Mn1 Pb2 S3 (space group C2/m) (-0.8% biaxial strain in the (100) plane) was studied in PBEsol, where its longest S–neighbour distance in the first coordination sphere equals 2.942 Å and its strain along the (100) plane normal equals 0.965 %.
Within PBE, Ba2 La1 Nb1 S6 (space group C2/m) (+1.6% biaxial strain in the (001) plane) is found to have a longest S–neighbour distance in the first coordination sphere of 2.472 Å and a strain along the (001) plane normal of -1.849 %.
AgCrS2 (space group C2/m) (-2.4% biaxial strain in the (001) plane) was studied in PBEsol, where its longest S–neighbour distance in the first coordination sphere equals 2.342 Å.
Within r2SCAN, Cs1 Fe1 S2 (space group Immm) (+0.5% uniaxial strain along [010]) is found to have a longest S–neighbour distance in the first coordination sphere of 2.239 Å and a mean transverse normal strain of -0.066 %.
Pt1 S2 Se2 Sn1 (space group Pm) (at 2 GPa) was studied in PBE+D3(BJ), where its longest S–neighbour distance in the first coordination sphere equals 2.601 Å and its relative volume change equals -4.687 %.
S2 Se6 Ta1 W3 (space group Pm) (-0.75% uniaxial strain along [001]) was studied in PBE+D3(BJ), where its longest S–neighbour distance in the first coordination sphere equals 2.425 Å and its mean transverse normal strain equals 0.038 %.
S1 Sn1 (space group Imm2) (+1.2% biaxial strain in the (010) plane) was studied in rev-vdW-DF2, where its longest S–neighbour distance in the first coordination sphere equals 3.065 Å and its strain along the (010) plane normal equals 0.135 %.
Within PBE, RuCS (space group Pmn21) (-2.4% biaxial strain in the (100) plane) is found to have a longest S–neighbour distance in the first coordination sphere of 1.737 Å and a strain along the (100) plane normal of 1.808 %.
Within r2SCAN+D3(BJ), ordered WReS₀.₅Se₃.₅ (space group Pm) (+1.2% uniaxial strain along [100]) is found to have a longest S–neighbour distance in the first coordination sphere of 2.398 Å and a mean transverse normal strain of -0.256 %.
Within PBEsol, Cd1 Mn1 S1 Se1 (space group Cm) (-1.5% biaxial strain in the (001) plane) is found to have a longest S–neighbour distance in the first coordination sphere of 2.535 Å and a strain along the (001) plane normal of 1.903 %.
ordered W₀.₇₅Mo₀.₂₅S₂ (space group Imm2) (-0.8% biaxial strain in the (010) plane) was studied in PBE+D3(BJ), where its longest S–neighbour distance in the first coordination sphere equals 2.402 Å and its strain along the (010) plane normal equals 0.271 %.
Within LDA, Cs2 Fe1 Ga1 S4 (space group C2) (-3% biaxial strain in the (001) plane) is found to have a longest S–neighbour distance in the first coordination sphere of 2.265 Å and a strain along the (001) plane normal of 1.264 %.
Cd2 S3 Zn1 (space group C2) (-1% biaxial strain in the (001) plane) was studied in PBEsol, where its longest S–neighbour distance in the first coordination sphere equals 2.518 Å and its strain along the (001) plane normal equals 1.195 %.
AuCu2AsSe3S (space group Cm) (-3% uniaxial strain along [001]) was studied in PBE, where its longest S–neighbour distance in the first coordination sphere equals 2.440 Å and its mean transverse normal strain equals 1.083 %.
Within PBE+D3(BJ), ordered WS₁.₅Te₀.₅ (space group Pmc2₁) (-3.6% uniaxial strain along [100]) is found to have a longest S–neighbour distance in the first coordination sphere of 2.426 Å and a mean transverse normal strain of 0.562 %.
Within r2SCAN, Cu1 S1 Sc1 Te1 (space group Pmm2) is found to have a longest S–neighbour distance in the first coordination sphere of 2.437 Å.
Nb1 S4 W1 (space group Cm) (+1.2% biaxial strain in the (100) plane) was studied in PBE+D3(BJ), where its longest S–neighbour distance in the first coordination sphere equals 2.477 Å and its strain along the (100) plane normal equals -0.353 %.
Within PBE, Ga2TeS (space group Ima2) (+0.75% biaxial strain in the (001) plane) is found to have a longest S–neighbour distance in the first coordination sphere of 2.338 Å and a strain along the (001) plane normal of -1.388 %.
S8 Ta3 W1 (space group Imm2) (+2.4% biaxial strain in the (010) plane) was studied in PBE+D3(BJ), where its longest S–neighbour distance in the first coordination sphere equals 2.489 Å and its strain along the (010) plane normal equals -0.837 %.
Nb1 S8 W3 (space group Imm2) (-1% biaxial strain in the (010) plane) was studied in r2SCAN+D3(BJ), where its longest S–neighbour distance in the first coordination sphere equals 2.446 Å and its strain along the (010) plane normal equals 0.328 %.
Within rev-vdW-DF2, Mo4Te7S (space group Cm) (+3% biaxial strain in the (001) plane) is found to have a longest S–neighbour distance in the first coordination sphere of 2.469 Å and a strain along the (001) plane normal of -1.189 %.
Within r2SCAN, ordered CdSe₀.₂₅S₀.₂₅Te₀.₅ (space group Pm) (-2.4% biaxial strain in the (001) plane) is found to have a longest S–neighbour distance in the first coordination sphere of 2.612 Å and a strain along the (001) plane normal of 2.639 %.
Within r2SCAN+D3(BJ), AlPS4 (space group I222) (+1.6% biaxial strain in the (001) plane) is found to have a longest S–neighbour distance in the first coordination sphere of 2.260 Å and a strain along the (001) plane normal of -1.957 %.
Mo1 Re1 S4 (space group Pmma) (+1.5% uniaxial strain along [010]) was studied in PBE+D3(BJ), where its longest S–neighbour distance in the first coordination sphere equals 2.434 Å and its mean transverse normal strain equals -0.386 %.
Mo1 S4 Sn1 (space group Cmmm) was studied in r2SCAN, where its longest S–neighbour distance in the first coordination sphere equals 2.901 Å.
Cu1 O1 S1 Y1 (space group Pmm2) (+0.8% biaxial strain in the (001) plane) was studied in PBEsol, where its longest S–neighbour distance in the first coordination sphere equals 2.336 Å.
Within rev-vdW-DF2, Ge2SSe (space group Pmn21) (-1.5% biaxial strain in the (010) plane) is found to have a longest S–neighbour distance in the first coordination sphere of 2.478 Å.
Within PBE, orthorhombic FeS₂ (+1% biaxial strain in the (001) plane) is found to have a longest S–neighbour distance in the first coordination sphere of 2.284 Å and a strain along the (001) plane normal of -0.488 %.
Within PBEsol, Ti3SeS2 (space group Cm) (-0.8% uniaxial strain along [100]) is found to have a longest S–neighbour distance in the first coordination sphere of 2.510 Å and a mean transverse normal strain of 0.161 %.
Within PBEsol, lautite (CuAsS) (+1.5% biaxial strain in the (001) plane) is found to have a longest S–neighbour distance in the first coordination sphere of 2.288 Å and a strain along the (001) plane normal of -1.822 %.
Pt1 Rb2 S2 (space group Immm) (+3% biaxial strain in the (001) plane) was studied in PBE, where its longest S–neighbour distance in the first coordination sphere equals 2.426 Å and its strain along the (001) plane normal equals -1.359 %.
VSn3S8 (space group P2/m) (+1.5% uniaxial strain along [100]) was studied in PBE+D3(BJ), where its longest S–neighbour distance in the first coordination sphere equals 2.618 Å and its mean transverse normal strain equals -0.540 %.